Simulation summary

Within r2SCAN+rVV10, Al4Cs2NiSi2 (space group P-3m1) is found to have a formation energy of -0.2 eV/atom.
Cd7Mg8PoTe32Zn16 (space group P-42m) was studied in HSEsol, where its formation energy equals -0.6 eV/atom.
Within r2SCAN, Al3BC (space group P3m1) is found to have a formation energy of 0.1 eV/atom.
Within r2SCAN, Cu5Pt3 (space group P6_3/mmc) is found to have a formation energy of -0.1 eV/atom.
Within r2SCAN, Ba2LiO6W (space group Fm-3m) is found to have a formation energy of -2.6 eV/atom.
SrAgSeF (space group P4/nmm) was studied in r2SCAN+rVV10, where its formation energy equals -2.3 eV/atom.
B2FeIr5Y2 (space group P4/mbm) was studied in r2SCAN, where its formation energy equals -0.7 eV/atom.
CoHf2Pt5 (space group Amm2) was studied in r2SCAN, where its formation energy equals -1.0 eV/atom.
Within r2SCAN, O4SeSi2 (space group R-3m) is found to have a formation energy of -2.5 eV/atom.
Within optB86b-vdW, BrO47ReRu11 (space group P1) is found to have a formation energy of -0.8 eV/atom.
Within r2SCAN, Ta4PtZn2 (space group Cmmm) is found to have a formation energy of -0.3 eV/atom.
Within r2SCAN, Re2Rh3W (space group P2/c) is found to have a formation energy of -0.2 eV/atom.